Calculated properties

HSE06 + one-dimensional multiphonon theory predicts that a N interstitial defect (N_i) in monoclinic zirconium dioxide in No. 14 (net spin moment: 1 μB for charge +2, 0 μB for charge +1) (remark: the host also self-traps holes; from an extrapolated curve; depends on where the coupling is taken; such values missed their lab check badly, and real capture can be far faster) has a direct multiphonon capture cross-section at 300 K (hole capture at charge +1) of 2.2e-16 cm², a direct multiphonon capture cross-section at 150 K (hole capture at charge +1) of 3.8e-17 cm², a direct multiphonon capture cross-section at 450 K (hole capture at charge +1) of 5e-16 cm², a direct multiphonon capture coefficient at 300 K (hole capture at charge +1) of 1.4e-09 cm³/s and an activation energy of the capture cross-section near 300 K (hole capture at charge +1) of 0.06 eV.
DD-r2SCAN + one-dimensional multiphonon theory with HSE06 coupling predicts that interstitial O in wurtzite ZnO in P63mc (net spin 1 μB at charge +1 and 0 μB at charge 0) (remark: other routes probably dominate; such values missed their lab check badly, and real capture can be far faster) has a direct multiphonon capture cross-section at 300 K (electron capture at charge +1) of 5.8e-19 cm².
DD-r2SCAN + one-dimensional multiphonon theory with HSE06 coupling predicts that Zr on Ga's site next to a vacancy of O in beta-Ga2O3 in C2/m (on the Ga site with 6 O neighbours at a mean 2.00 Å and the O site with 3 Ga neighbours at a mean 1.87 Å, net spin 1 μB at charge +2 and 0 μB at charge +1, in a metastable form at charge +2) (remark: one charge is never the lowest (negative U); the pair isn't bound at some charges; the host also self-traps holes; the repulsion is overstated; such values missed their lab check badly, and real capture can be far faster) has a direct multiphonon capture cross-section at 300 K (hole capture at charge +1) of 2.4e-22 cm².
r2SCAN + one-dimensional multiphonon theory with HSE06 coupling predicts that a F-on-O substitution (FO) in sinoite (disilicon dinitride oxide) (net spin moment: 0 μB for charge +1, 1 μB for charge 0) (remark: one charge is never the lowest (negative U); one vibration describes it poorly; from an extrapolated curve; other routes probably dominate; such values missed their lab check badly, and real capture can be far faster) has a direct multiphonon capture cross-section at 300 K (electron capture at charge +1) of 1.6e-16 cm².
HISS + one-dimensional multiphonon theory with HSE06 coupling gives a defect pair of a Ga-on-Si substitution and a vacant Si site (GaSi–VSi) in 4H-silicon carbide (at two h-type Si lattice sites, spin moment 1 μB in the 0 charge state and 2 μB in the -1 charge state, the -1 state being metastable rather than the lowest-energy form) (remark: the same atoms are lower as another defect; may be a broken-symmetry spin state; the spin is unsure; the pair isn't bound at some charges; other routes probably dominate; such values missed their lab check badly, and real capture can be far faster) a direct multiphonon capture cross-section at 300 K (hole capture at charge -1) of 5.4e-15 cm².
HSE06 + one-dimensional multiphonon theory gives a defect pair of a F interstitial defect and an O interstitial defect (F_i–O_i) in c-silicon (net spin moment: 0 μB for charge +1, 1 μB for charge 0) (remark: one charge is never the lowest (negative U); from an extrapolated curve; near or past the s-wave limit, so it only shows fast capture; such values missed their lab check badly, and real capture can be far faster) a direct multiphonon capture cross-section at 300 K (electron capture at charge +1) of 6.9e-14 cm², a direct multiphonon capture cross-section at 450 K (electron capture at charge +1) of 7.8e-14 cm², a direct multiphonon capture coefficient at 300 K (electron capture at charge +1) of 1.4e-06 cm³/s and an activation energy of the capture cross-section near 300 K (electron capture at charge +1) of 0.02 eV.
HSE06 + one-dimensional multiphonon theory gives an Os-on-Ti substitution (OsTi) in antiferrodistortive STO (net spin moment: 1 μB for charge +3, 2 μB for charge +2) (remark: the carrier changes its orbital on the way; depends on the cell's size; may include a distortion of the host itself; from an extrapolated curve; other routes probably dominate; such values missed their lab check badly, and real capture can be far faster) a direct multiphonon capture cross-section at 300 K (electron capture at charge +3) of 1.8e-20 cm², a direct multiphonon capture cross-section at 150 K (electron capture at charge +3) of 8.6e-21 cm², a direct multiphonon capture cross-section at 450 K (electron capture at charge +3) of 6.4e-20 cm², a direct multiphonon capture coefficient at 300 K (electron capture at charge +3) of 2.1e-13 cm³/s and an activation energy of the capture cross-section near 300 K (electron capture at charge +3) of 0.06 eV.
HSE06 + one-dimensional multiphonon theory gives B on Si's site next to Si on N's site in β-Si3N4 in P63/m (on the N site with 3 Si neighbours at a mean 1.74 Å, net spin 1 μB at charge -1 and 0 μB at charge -2, in a metastable form at charge -1) (remark: one charge is never the lowest (negative U); the same atoms are lower as another defect; such values missed their lab check badly, and real capture can be far faster) a direct multiphonon capture cross-section at 300 K (electron capture at charge -1) of 4e-22 cm², a direct multiphonon capture cross-section at 150 K (electron capture at charge -1) of 1.9e-23 cm², a direct multiphonon capture cross-section at 450 K (electron capture at charge -1) of 2.9e-21 cm², a direct multiphonon capture coefficient at 300 K (electron capture at charge -1) of 5.5e-15 cm³/s and an activation energy of the capture cross-section near 300 K (electron capture at charge -1) of 0.12 eV.
HSE06 + one-dimensional multiphonon theory gives a defect pair of a Sn-on-In substitution and a vacant Zn site (SnIn–VZn) in IGZO in No. 10 (cations ordered, In site, first shell of 6 O with mean distance 2.19 Å, m_tot = 1 μB at q = 0 and 0 μB at q = -1) (remark: one charge is never the lowest (negative U); the carrier changes its orbital on the way; such values missed their lab check badly, and real capture can be far faster) a direct multiphonon capture cross-section at 300 K (electron capture at charge 0) of 1.7e-18 cm², a direct multiphonon capture cross-section at 150 K (electron capture at charge 0) of 5.4e-19 cm², a direct multiphonon capture cross-section at 450 K (electron capture at charge 0) of 3.4e-18 cm², a direct multiphonon capture coefficient at 300 K (electron capture at charge 0) of 4.1e-11 cm³/s and an activation energy of the capture cross-section near 300 K (electron capture at charge 0) of 0.05 eV.
HSE06 + one-dimensional multiphonon theory predicts that a Cr-on-Zn substitution (CrZn) in zinc-blende ZnS in No. 216 (net spin moment: 3 μB for charge +1, 4 μB for charge 0) (remark: such values missed their lab check badly, and real capture can be far faster) has a direct multiphonon capture cross-section at 300 K (hole capture at charge 0) of 5.6e-16 cm², a direct multiphonon capture cross-section at 150 K (hole capture at charge 0) of 1.9e-16 cm², a direct multiphonon capture cross-section at 450 K (hole capture at charge 0) of 1e-15 cm², a direct multiphonon capture coefficient at 300 K (hole capture at charge 0) of 6.4e-09 cm³/s and an activation energy of the capture cross-section near 300 K (hole capture at charge 0) of 0.04 eV.
DD-r2SCAN + one-dimensional multiphonon theory with HSE06 coupling gives Cd on Ge's site in rutile GeO2 in P42/mnm (net spin 2 μB at charge 0 and 1 μB at charge -1) (remark: other routes probably dominate; such values missed their lab check badly, and real capture can be far faster) a direct multiphonon capture cross-section at 300 K (hole capture at charge -1) of 3.3e-22 cm².
r2SCAN + one-dimensional multiphonon theory with HSE06 coupling predicts that an Os-on-Al substitution (OsAl) in wurtzite aluminum nitride in No. 186 (net spin moment: 3 μB for charge -2, 2 μB for charge -3) (remark: depends on where the coupling is taken; such values missed their lab check badly, and real capture can be far faster) has a direct multiphonon capture cross-section at 300 K (electron capture at charge -2) of 8.1e-21 cm².
r2SCAN + one-dimensional multiphonon theory with HSE06 coupling predicts that Bi on Y's site in cubic Y2O3 in Ia-3 (on the Y site with 6 O neighbours at a mean 2.28 Å, net spin 1 μB at charge -1 and 0 μB at charge -2, in a metastable form at charge -1) (remark: one charge is never the lowest (negative U); other routes probably dominate; such values missed their lab check badly, and real capture can be far faster) has a direct multiphonon capture cross-section at 300 K (electron capture at charge -1) of 5.9e-18 cm².
r2SCAN + one-dimensional multiphonon theory with HSE06 coupling gives N on O's site in cubic Sc2O3 in Ia-3 (net spin 1 μB at charge +4 and 2 μB at charge +3, in a metastable form at charge +3) (remark: it has rearranged away from the named sites; one charge is never the lowest (negative U); a lower electronic state was found; from an extrapolated curve; other routes probably dominate; such values missed their lab check badly, and real capture can be far faster) a direct multiphonon capture cross-section at 300 K (electron capture at charge +4) of 2.1e-15 cm².
HISS + one-dimensional multiphonon theory with HSE06 coupling predicts that Pd on Sn's site in rutile SnO2 in P42/mnm (net spin 0 μB at charge 0 and 1 μB at charge -1) (remark: the carrier changes its orbital on the way; other routes probably dominate; such values missed their lab check badly, and real capture can be far faster) has a direct multiphonon capture cross-section at 300 K (hole capture at charge -1) of 1.2e-24 cm².
r2SCAN + one-dimensional multiphonon theory with HSE06 coupling gives interstitial N in alpha-Al2O3 in R-3c (net spin 1 μB at charge 0 and 0 μB at charge -1, in a metastable form at charge -1) (remark: other routes probably dominate; such values missed their lab check badly, and real capture can be far faster) a direct multiphonon capture cross-section at 300 K (hole capture at charge -1) of 3e-18 cm².